First-principles data

WMoS2Te2, sheet by DFT-r2SCAN => EA 3.9 eV
ordered TlCl₀.₅I₀.₅, two-dimensional crystal, in-plane εxx = εyy = +6% by DFT (LDA) (remark: doubtful) => EA 3.3 eV